Task: estimate the SG4 result for a (010) slab of SrSn$_5$Te$_6$ (strontium tin telluride) [C2/m, #12] (20.2 Å film) (remark: doubtful: it includes the strain energy of another functional's geometry).
Answer: surface formation energy 0.40 J m-2

Q: What does hybrid DFT (HSE06) give for a (100) slab of MoIr$_2$ intermetallic [Pnma, #62] (4.8 Å film) (remark: doubtful: it includes the strain energy of another functional's geometry)?
A: The surface formation energy is 3.16 J m-2.

Q: What does hybrid DFT (HSE06) give for a (110) slab of CoCu$_3$Al$_4$ intermetallic [P4/mmm, #123] (4.1 Å film) (remark: doubtful: it includes the strain energy of another functional's geometry)?
A: The surface formation energy is 1.19 J m-2.

Task: estimate the hybrid DFT (HSE06) result for a (10$\bar{1}$0) slab of PdNiSn$_2$ intermetallic [P$\bar{3}$m1, #164] (3.5 Å film) (remark: doubtful: it includes the strain energy of another functional's geometry).
Answer: surface formation energy 1.07 J m-2

Task: estimate the DFT-PBEsol result for a (001) slab of LaZn$_2$In intermetallic [Pmma, #51] (23.0 Å film).
Answer: surface formation energy 0.71 J m-2

Task: estimate the EAM (force field) result for a (110) slab of W$_8$Mo intermetallic [I4/mmm, #139] (6.7 Å film).
Answer: surface formation energy 2.60 J m-2

Task: estimate the PBEsol+D3(BJ) result for the (110) surface of Rb2HgO2 [I4/mmm] (11.6 Å film) (remark: doubtful: it includes the strain energy of another functional's geometry).
Answer: surface formation energy 0.35 J m-2

Task: estimate the DFT (r2SCAN) result for the (110) surface of NaLi2Sb [Fm-3m] (16.7 Å film).
Answer: surface formation energy 0.55 J m-2

Task: estimate the SG4 result for a (110) slab of Y$_3$PdZn$_2$ intermetallic [P4/mmm, #123] (5.0 Å film) (remark: doubtful: it includes the strain energy of another functional's geometry).
Answer: surface formation energy 1.25 J m-2

Task: estimate the optPBE-vdW result for the (010) surface of TiCoSn [Pnma] (8.1 Å film) (remark: doubtful: it includes the strain energy of another functional's geometry).
Answer: surface formation energy 1.71 J m-2

Q: What does hybrid DFT (HSE06) give for a (001) slab of Ta$_4$Nb intermetallic [I4/m, #87] (11.5 Å film) (remark: doubtful: it includes the strain energy of another functional's geometry)?
A: The surface formation energy is 2.60 J m-2.

Q: What does PET-MAD-S 1.6 (machine-learned potential) give for a (001) slab of Ta$_3$Ga$_2$N (tantalum gallium nitride) [P4$_1$32, #213] (7.0 Å film)?
A: The surface formation energy is 2.50 J m-2.